[LDA] Mg3ZnO4 (R-3m): bulk modulus = 185 GPa